r2SCAN gives TaNbN2 (Amm2) a formation energy of -1.31 eV atom⁻¹. Experimentally, GeSb2Te4 (layered tetradymite-like, R-3m) has a formation enthalpy of -79.14 kJ/mol (298 K, silver-saturated, extrapolated from 455-505 K, EMF of galvanic cells). PBEsol predicts that GeSb2Te4 (GST124) (I-4m2) has a formation energy of -0.01 eV atom⁻¹. PBEsol gives Sc5Al2Sb7 (C2/m) a formation energy of -0.61 eV atom⁻¹. In experiments on HfO2 (monoclinic, P21/c), the formation enthalpy is -1113 kJ/mol (298 K). r2SCAN predicts that anatase hafnium oxide (remark: doubtful: it includes the strain energy of another functional's geometry) has a formation energy of -3.76 eV atom⁻¹. r2SCAN predicts that Mg2Zn2S3Se (P3m1) (remark: doubtful: it includes the strain energy of another functional's geometry) has a formation energy of -1.29 eV atom⁻¹. rev-vdW-DF2 gives BaSnCl4 (R-3m) a formation energy of -1.96 eV atom⁻¹. PBE gives a 2D sheet of SnSe (tin selenide) a formation energy of -0.39 eV atom⁻¹. PBEsol gives RbAgI2 (P-3m1) a formation energy of -0.92 eV atom⁻¹. PBE predicts that MoFe2B4 (Immm) (remark: doubtful: it includes the strain energy of another functional's geometry) has a formation energy of -0.39 eV atom⁻¹. SevenNet-0+D3(BJ) (machine-learned potential) predicts that ScPb2TaO6 (Amm2) has a formation energy of -2.45 eV atom⁻¹. PBE predicts that TiMo (Cmmm) has a formation energy of -0.08 eV atom⁻¹. When YAlO3 (perovskite, Pnma) is measured, the formation enthalpy is -1813.4 kJ/mol (298 K). PBE gives YAlO3 (R-3) a formation energy of -3.15 eV atom⁻¹. PBE predicts that Rb3PBr6 (Fm-3m) has a formation energy of -1.22 eV atom⁻¹. TPSS predicts that TlGaSeTe (Cm) (remark: doubtful: it includes the strain energy of another functional's geometry) has a formation energy of -0.32 eV atom⁻¹. PBEsol predicts that MnCoPt6 (P4/mmm) has a formation energy of -0.17 eV atom⁻¹. As measured, Lu2O3 (Ia-3) has a formation enthalpy of -452.8 kcal/mol (298 K, combustion calorimetry). SevenNet-l3i5+D3(BJ) (machine-learned potential) gives hexagonal lutetium oxide a formation energy of -3.72 eV atom⁻¹. PBE gives CoPdSi2 (P2_1) (remark: doubtful: it includes the strain energy of another functional's geometry) a formation energy of -0.38 eV atom⁻¹. PBEsol gives CsCl-type PdLi a formation energy of -0.36 eV atom⁻¹. LDA gives CsS2O6 (R-3m) (remark: doubtful: it includes the strain energy of another functional's geometry) a formation energy of -1.16 eV atom⁻¹. PBE+D4 predicts that La2SSe2 (P-6m2) has a formation energy of -1.79 eV atom⁻¹. PBE predicts that Sb2AlP2As (P3m1) has a formation energy of -0.01 eV atom⁻¹. PBEsol gives Sc2RuFeO6 (R3) a formation energy of -2.31 eV atom⁻¹. PBEsol predicts that MnPtSb (F-43m) has a formation energy of -0.26 eV atom⁻¹. In the lab, SrZrO3 (Pnma) shows a formation enthalpy of -1767.3 kJ/mol (298 K). PBEsol predicts that SrZrO3 (strontium zirconate) (Cmcm) has a formation energy of -3.41 eV atom⁻¹.